In the lab, Bi2Te3 (R-3m) shows a highest zone-centre phonon of 134 cm⁻¹ (single crystal, 298 K, A1g Raman mode, bulk, Raman spectroscopy). At the DFT (PBEsol) level, monoclinic bismuth telluride (Bi2Te3) [No. 11] (remark: without LO-TO splitting) shows a highest phonon wavenumber at q = 0 (without LO–TO splitting) of 137 cm-1.

At the rVV10 level, Sn2PtS3Se3 [P3m1] (+1.2% uniaxial strain along [0001]) (remark: without LO-TO splitting) shows a highest phonon wavenumber at q = 0 (without LO–TO splitting) of 303 cm-1.